First-principles data

Q: What does SevenNet-l3i5 (machine-learned potential) give for In2AlAs2Sb [Imm2]?
A: The elastic Debye temperature is 219.4 K.

Q: What does PBE give for zinc silicon nitride [P2_1/c, #14]?
A: The elastic Debye temperature is 651.9 K.

Q: What does PET-MAD-S 1.6 (machine-learned potential) give for Sn4Cu3Au [P-3m1, #164]?
A: The elastic Debye temperature is 219.1 K.

Task: estimate the rigid-ion Morse (force field) result for BaSrZrTiO6 [I-4, #82] (remark: doubtful).
Answer: elastic Debye temperature 556.7 K